First-principles data

[RPBE on r2SCAN geometries] TaSi2 [P6222], Co migration by the vacancy mechanism, on Ta's site, paired with a vacancy of Ta (remark: the same calculation in r2SCAN missed its lab check; an upper bound; a lower path may be missing): Q at fixed vacancy concentration = 4.84 eV
[r2SCAN+rVV10] a free-standing (101) film of 8 cation layers cut from polar orthorhombic (Pca21) Hf0.5Zr0.5O2, polar axis c, Hf and Zr in alternate planes, at -1.5% biaxial strain, with 1 × (OH⁻ added on the positive face and H⁺ added on the negative face) per 36 Å² cell (remark: not checked against measurements): mean metal–ligand bond distance ⟨d⟩ in metal layer 1 numbered from the positive polar face = 2.068 Å, mean metal–ligand bond distance ⟨d⟩ in metal layer 2 numbered from the positive polar face = 2.162 Å, mean metal–ligand bond distance ⟨d⟩ in metal layer 3 numbered from the positive polar face = 2.142 Å, mean metal–ligand bond distance ⟨d⟩ in metal layer 4 numbered from the positive polar face = 2.131 Å, mean metal–ligand bond distance ⟨d⟩ in metal layer 5 numbered from the positive polar face = 2.130 Å, mean metal–ligand bond distance ⟨d⟩ in metal layer 6 numbered from the positive polar face = 2.129 Å
[scalar-relativistic r2SCAN] isolated system of one neutral scandium atom and one neutral iridium atom, lowest-lying state found, taken as positive with the positive pole at Ir: dipole moment μ at an interatomic distance of 1.3 Å = -4.92 D, dipole moment μ at an interatomic distance of 1.4 Å = -4.84 D, dipole moment μ at an interatomic distance of 1.5 Å = -4.74 D, dipole moment μ at an interatomic distance of 1.6 Å = -4.71 D, dipole moment μ at an interatomic distance of 1.8 Å = -4.96 D
[harmonic transition-state theory on RPBE//rev-vdW-DF2] BH2N(C(CH3)(NCH3))(CH3)* → Me-amd* + BH2* on the Ir(111) surface, Me-amd: N,N'-dimethylacetamidinate (remark: a bond is so stretched that an adsorbate may be little more than its pieces; only an estimate, as no saddle converged; further bonds break past the saddle): log10(kf/s⁻¹) at 200 °C = 8.9, log10(kf/s⁻¹) at 300 °C = 9.8, log10(kf/s⁻¹) at 400 °C = 10.4
[HSE06-D3(BJ)//r2SCAN+rVV10] a-Si3N4 with 4.3 NH2/nm² and 4.3 NH/nm², reaction N-H* + HBpin → N-B(pin)* + H2 (HBpin = pinacolborane), 1.16 nm² supercell (remark: not checked against measurements; its edge-sharing tetrahedra may be unusually reactive; one patch of a glass that a learned potential made; the slab has a lower form): ΔE_rxn (separated reactants → adsorbed products) = -1.23 eV, energy of the separated products relative to the separated reactants = -1.15 eV, energy of the separated products relative to the separated reactants, with surface annealing = -1.24 eV, desorption energy of the gaseous by-product = 0.08 eV
[rev-vdW-DF2] the reaction CH2* → CH* + H* on Co/Si-terminated CoSi(100) (remark: this method missed its lab check): reaction barrier measured from the adsorbed reactant = 0.61 eV
[r2SCAN on HSE06 geometries] diamond cubic Si [Fd-3m], Pt on Si's site next to interstitial O, charge +1, spin 1/2, about Cs symmetry, nucleus: Si with 4 Si at 2.35 to 2.37 Å, 4.01 Å from the atom with the most spin, mean of 2 alike (remark: probably depends on the cell's size; the isotropic part lacks core polarization): ²⁹Si isotropic hf coupling (Axx + Ayy + Azz)/3 = -15.6 MHz, ²⁹Si anisotropic hyperfine parameter b (with A∥ = a + 2b) = -3.88 MHz
[HSE06 on r2SCAN geometries] amorphous In-Ga-Zn-O (In:Ga:Zn = 1:4:1), O atom (bonded to 1 In, 2 Ga and 1 Zn; 3.49 Å from the defect) at interstitial H (charge +1; as a hydroxyl; nearest metals Ga at 2.5 Å, In at 2.7 Å, Ga at 2.8 Å, In at 3.1 Å and Ga at 3.2 Å) (remark: such values missed their lab check; a learned potential made the glass): ¹⁷O quadrupole coupling C_Q (eQV_zz/h) = -3.48 MHz
[DFT (r2SCAN)] amorphous Ga-Zn oxide (Ga:Zn = 2:1), Ga atom (neighbours O at 1.80, 1.81, 1.87 and 1.95 Å; nearest metal Ga at 3.10 Å; 3.39 Å from the defect) at interstitial H (charge 0; as H on metal; nearest metals Zn at 1.7 Å, Zn at 2.8 Å, Ga at 3.2 Å, Ga at 3.3 Å and Ga at 3.4 Å) (remark: a learned potential made the glass; this form is never the stable one in HSE06): spin-up minus spin-down s-electron count in the atomic PAW sphere = -0.001 electrons, spin-up minus spin-down p occupancy of the atom's PAW sphere = -0.001 electrons, d contribution to the atomic spin moment inside the PAW sphere = 0.000 electrons
[r2SCAN+rVV10] single W adatom on 2 ML pseudomorphic Nb/W(110) (remark: the added element's arrangement is assumed): closest Nb separation at the energetically most favourable adsorption site = 2.45 Å, adatom z coordinate at its ground-state site, with the clean surface's topmost atom at z = 0 = 1.71 Å, Bader charge at the preferred adsorption site = -0.57 e, adatom local spin magnetic moment, magnitude, by Hirshfeld analysis at the energetically most favorable site = 0.00 Bohr magnetons
[RPBE] single Rh adatom on 2 ML pseudomorphic Ir/Rh(111) (remark: the same calculation in r2SCAN+rVV10 missed its lab check on metal adatoms; the added element's arrangement is assumed): adsorption energy relative to the free atom (negative = bound) = -4.063 eV
[r2SCAN+rVV10] supported Nb_6 cluster on a single layer of WSe2, most stable structure located, not reacted with the substrate (remark: this method missed its lab check; the program warned about an electronic state): adatom detachment energy (one atom, final state an isolated adatom) = 3.53 eV
[rev-vdW-DF2] Al(CH3)3* on Al-terminated θ-CuAl2(001): ΔZPE of adsorption = 0.02 eV, net Bader charge of the adsorbate = -0.25 e, work function shift on adsorption at 1 adsorbate per 1.46 nm² = -0.05 eV, upper end of the adsorbate's harmonic vibrational spectrum = 3016 1/cm
[DFT (r2SCAN)] amorphous In-Ga-Zn-O (In:Ga:Zn = 10:1:1), In atom (bonded to 5 O; 3.32 Å from the defect) at interstitial H (charge -1; as H on metal; nearest metals In at 1.9 Å, In at 1.9 Å, In at 2.4 Å, Zn at 2.7 Å and In at 3.0 Å) (remark: not checked against measurements; a learned potential made the glass; usually not the lowest form at this charge; without the cell's charged background, about 0.2 eV higher per unit of positive charge; with the core hole its sign may differ): In 1s BE shift (initial state only) vs. mean In BE of the defect-free film = 0.28 eV, initial-state In 1s core-level binding energy shift relative to the same atom in the defect-free structure = 0.11 eV
[ωB97M-V//ωB97X-D3(BJ)] gaseous Si(CH2tBu)(OMe)2, name: dimethoxo(neopentyl)silicon (remark: not checked against measurements): adiabatic electron affinity EA_ad = 1.35 eV
[r2SCAN on r2SCAN+rVV10 geometries] dried amorphous SiO2, with strained, exposed Si and 1.4 free OH per nm², surface Si atom (bonded to 4 O, and to N of the adsorbate; 1.5 Å below the adsorbate-free surface's top heavy atom) beside intact adsorbed NH3, coverage 0.69 per nm² (remark: one small patch, and a learned potential made the glass; the surface is metastable, as it has a lower form): ground-state q_Bader(Si) = 3.21 e, Q_Bader of Si (final state, incl. core-hole charge) = 3.30 e
[r2SCAN-D4//ωB97X-D3(BJ)] electron-impact fragmentation of AlCl2(NCO) gas into the cation AlCl(NCO)⁺ and the atomic anion Cl⁻ (remark: not checked against measurements): 0 K thermochemical limit for the reaction = 9.20 eV
[rev-vdW-DF2] the reaction Si(CH3)2(OC(CF3)(CHC(CF3)(O)))* → hfac* + Si(CH3)2* on Ru(0001), hfac: hexafluoroacetylacetonate (remark: this method missed its lab check): reaction barrier measured from the adsorbed reactant = 0.43 eV
[HISS] Ge dangling bond back-bonded to three O atoms near the GeO2/Ge(001) interface, 3.7 Å into the amorphous GeO2 from interface 2, total charge 0, reaction: Ge-H + H2O → Ge-OH + H2 (remark: one path at one site in one model; not checked against measurements): forward activation energy = 2.45 eV
[RPBE//rev-vdW-DF2] reaction Al(CH3CH(CH3)O)(C2H5)2* → Al(CH3CH(CH3)O)(C2H5)* + C2H5* on Al-terminated Al3Ti(110) (remark: no saddle, as the path falls straight to the products; a reactant or product has no intact minimum): energy of the highest point on the proposed path relative to the gas-phase reactant = -0.42 eV
[DFT (r2SCAN)] β-Ga2O3 [C2/m, no. 12], Ga-site Mg (Mg_{Ga}), -1 charge state, on the gallium site with 6 oxygen neighbors between 1.94 and 2.07 Å: average Bader charge of 3 O atoms 2.0 Å from the defect center = -1.35 e, average Bader charge of 3 O atoms 2.1 Å from the defect center = -1.34 e, average Bader charge of 2 Ga atoms 3.0 Å from the defect center = 1.99 e, average Bader charge of 2 Ga atoms 3.1 Å from the defect center = 2.00 e, average Bader charge of 5 Ga atoms 3.3 Å from the defect center = 1.90 e
[DFT (r2SCAN)] tetragonal SnO2 (P42/mnm) with 6.25% of the Sn atoms replaced by Ge (1.7×10²¹ cm⁻³), periodic charge-neutral doping, pristine r2SCAN lattice constants, SOC not included (remark: not checked against measurements): number of delocalized host-band carriers per dopant atom = 0.00
[non-spin-polarized r2SCAN+rVV10//rev-vdW-DF2] the reaction Al(MeCp)(CH3)2* → Al(CH3)2* + (MeCp)* on Al3Sc(111) (remark: the same calculation in rev-vdW-DF2 missed its lab check; these minima needn't be the lowest): activation barrier of the forward step, referenced to the local minimum just before the saddle point = 0.075 eV, ETS − E(local minimum just after the TS) = 0.876 eV
[PBE0-D3(BJ)//ωB97X-D3(BJ)] gas-phase dissociative electron attachment e⁻ + Hf(NMe2)2(OH) → Hf(NMe2)(OH)⁻ + NMe2 (remark: not checked against measurements): 0 K thermochemical limit for the reaction = 3.53 eV